Computed values

compound	case	functional	Ru–NH₃ distance (mean) [Å]	⟨r(Ru–OH2)⟩ [Å]	nHB donated to outer-shell waters	number of hydrogen bonds accepted from outer-sphere water molecules
aqueous [Ru(NH3)2(H2O)4]³⁺ ion	octahedral, S = 1/2	B3LYP-D4/C-PCM with 12 explicit outer waters	2.080	2.071	12	1